Calculations on a near-interface O vacancy with H incorporated in an amorphous Al2O3/bixbyite In2O3(001) stack (0.0 Å into the amorphous Al2O3 from interface 2) with TASK (remark: one site in one model; the passivant doesn't stay bonded at the defect; includes a wider rearrangement of the stack; its depth differs with its charge; the same calculation in HSE06 missed its lab check) yield an ε(+3/+1) − E_VBM of bixbyite In2O3 of 1.61 eV.